Simulation summary

We ran r²SCAN shifted to the HSE06 gap on PaON (space group No. 62) and found that its energy at which direct absorption first reaches 1 per micrometre is 3.43 eV, its calculated absorption onset relative to the band gap is 0.25 eV, its energy at which direct absorption first reaches 10 per micrometre is 3.63 eV, its absorption coefficient at 589 nm from direct transitions is 0.00 per μm and its photovoltaic efficiency limit of a 0.5 μm film from direct optical transitions is 1.5 %. We ran r²SCAN shifted to the HSE06 gap on sodium octafluoroprotactinate(V) (space group No. 139) and found that its energy at which direct absorption first reaches 1 per micrometre is 6.78 eV, its calculated absorption onset relative to the band gap is 0.15 eV, its energy at which direct absorption first reaches 10 per micrometre is 6.91 eV, its absorption coefficient at 589 nm from direct transitions is 0.00 per μm and its photovoltaic efficiency limit of a 0.5 μm film from direct optical transitions is 0.0 %. We ran r²SCAN+rVV10 shifted to the HSE06 gap on SnHfO3 (space group No. 148) and found that its energy at which direct absorption first reaches 1 per micrometre is 4.11 eV, its calculated absorption onset relative to the band gap is 1.08 eV, its energy at which direct absorption first reaches 10 per micrometre is 4.21 eV, its absorption coefficient at 589 nm from direct transitions is 0.00 per μm and its photovoltaic efficiency limit of a 0.5 μm film from direct optical transitions is 0.0 %. We ran r²SCAN+U shifted to the HSE06 gap on Li4TiF7 (space group Imm2) and found that its energy at which direct absorption first reaches 1 per micrometre is 7.85 eV, its calculated absorption onset relative to the band gap is 4.52 eV, its energy at which direct absorption first reaches 10 per micrometre is 8.13 eV, its absorption coefficient at 589 nm from direct transitions is 0.00 per μm and its photovoltaic efficiency limit of a 0.5 μm film from direct optical transitions is 0.1 %.